r2SCAN gives the Σ19(532)[-111] symmetric tilt GB in bcc Fe (remark: not checked against measurements) a work of cleaving the perfect crystal on the boundary's planes of 5.19 J/m².

r2SCAN predicts that the CsCl-type IrAl Σ3 (55-1)/(117)[1-10] asymmetric tilt grain boundary (remark: not checked against measurements) has a work of cleaving the perfect crystal on the boundary's planes of 5.07 J/m².

r2SCAN gives the symmetric Σ33 [1-10] (225) tilt GB of fcc-Ag (remark: not checked against measurements) a work of cleaving the perfect crystal on the boundary's planes of 2.12 J/m².

r2SCAN gives the Σ9 (771)/(-5-57)[1-10] asymmetric tilt grain boundary in diamond-cubic C (remark: not checked against measurements) a work of cleaving the perfect crystal on the boundary's planes of 10.45 J/m².

r2SCAN gives the (114)/[1-10] symmetric tilt GB of β-Sn (remark: not checked against measurements) a work of cleaving the perfect crystal on the boundary's planes of 0.89 J/m².

r2SCAN predicts that the (012) twin boundary in monoclinic HfO2 (remark: not checked against measurements) has a work of cleaving the perfect crystal on the boundary's planes of 3.74 J/m².

r2SCAN predicts that the Σ85 (760)[001] symmetric tilt grain boundary in fcc Rh (remark: not checked against measurements) has a work of cleaving the perfect crystal on the boundary's planes of 5.36 J/m².

r2SCAN predicts that the Σ51 [1-10](551) symmetrical tilt grain boundary in face-centered cubic gold (remark: not checked against measurements) has a work of cleaving the perfect crystal on the boundary's planes of 2.09 J/m².